Simulation summary

Crystal  Symmetry  System  Functional  Remark  Result
MgScRhZn  F-43m  -  DFT-PBEsol  -  cell volume per atom 16.2 Å^3/atom
TaNb2Ge2  P4/mbm  -  PBEsol+DMFT  -  maximum long-time d-shell magnetic moment in the paramagnetic phase 0.088 μB; highest instantaneous on-site magnetic moment of the d electrons 1.717 μB; quasiparticle mass enhancement 1/Z 1.054
Cu4Ga3O8Sc  #10  point defect Si_Ga (site 3 of 3), 1 in 6  DFT-HSE06  doubtful: it includes the strain energy of another functional's geometry  energy of substitution 0.54 eV
Sr2CuCrO3S  P4/nmm  (100) surface, 3.9 Å film  DFT-PBEsol  -  surface energy per unit area 0.92 J/m^2
AsCuGeS(11-20) surface  #160  3.8 Å film  DFT-PBEsol  -  surface energy per unit area 0.51 J/m^2
MnPtCuAl  -  (110) film, about 11 Å thick, with Cd for the outermost Al  DFT-r2SCAN  -  magnetization M 1.06 μB per atom
CuNiSi2Zr  #119  -  DFT-HSE06  doubtful: it includes the strain energy of another functional's geometry  formation enthalpy -0.72 eV/atom
Al2CaPd4Y(11-20) surface  #187  10.8 Å film  DFT (LDA)  -  E_vac − EF 4.08 eV
NbRhRuSc  #216  -  r²SCAN+D3(BJ)-ATM  -  formation enthalpy -0.60 eV/atom
IPSrZr(11-20) surface  #160  6.0 Å film  DFT-PBEsol  -  surface energy per unit area 0.68 J/m^2
Ti3Mo2Zn  -  (101) film, about 9 Å thick ({310} on the underlying cubic axes), with Zr for the outermost Ti  DFT-r2SCAN  -  electronic density of states near the Fermi level (within about 0.2 eV) 1.032 states/eV per atom
Ga5MgO8  #216  -  AM05  -  electronic density of states near the Fermi level (within about 0.4 eV) 0.082 states/eV per atom
Ga3In4N7  #160  point defect In_Ga⁰ (site 1 of 3), 42-atom cell, from the pure elements  vdW-DF2  doubtful: it includes the strain energy of another functional's geometry  defect formation enthalpy ΔHf 1.40 eV
O2Pb  #62  -  DFT-HSE06  -  electronic density of states near the Fermi level (within about 0.4 eV) 0.095 states/eV per atom
Co5FeGa2  #139  point defect Va_Fe⁰, 32-atom cell, from the pure elements  SevenNet-l3i5 (machine-learned potential)  -  defect formation enthalpy ΔHf 1.80 eV
GaIn4Se2Te3  #160  -  DFT (LDA)  doubtful  electronic density of states near the Fermi level (within about 0.2 eV) 0.386 states/eV per atom